First-principles data

We ran r2SCAN meta-GGA on the fcc Cu Σ17(410)[001] STGB with a solute Zr atom (solute coverage of one atom per 0.79 nm²) (remark: not checked against measurements) and found that its solute segregation energy at the fracture surface, lowest-energy site of both surfaces, relative to a substitutional site in bulk Cu (negative means attraction to the surface) is -0.54 eV.